μ-Nb6Co7 (space group R-3m, #166), -1% [0001] uniaxial strain / DFT-PBEsol / mean density of states in a window of roughly ±0.4 eV centred on EF: 1.237 states/eV per atom / spin polarization near the Fermi level: -3.30 % / largest on-site spin moment: 0.754 μ_B / elastic strain energy: 1.402 meV atom⁻¹ / tension-positive uniaxial stress: -3.320 GPa
HfMo3Se2Te6 (space group P3m1), -1.2% uniaxial strain along [0001] / DFT-HSE06 / mean density of states in a window of roughly ±0.4 eV centred on EF: 0.123 states/eV per atom
CuCo2Al3 (space group I4/mmm, #139), [100], [001] shear strain component = +4.5% / DFT-HSE06 / mean density of states in a window of roughly ±0.4 eV centred on EF: 0.307 states/eV per atom / elastic strain energy: 10.04 meV atom⁻¹ / τ: 6.106 GPa
Ca3CoNb2O9 (space group P-3m1, #164) / DFT-r2SCAN (remark: doubtful: the run may have ended in a false, metastable or unconverged electronic or spin state) / mean density of states in a window of roughly ±0.4 eV centred on EF: 0.171 states/eV per atom / spin polarization near the Fermi level: -99.93 %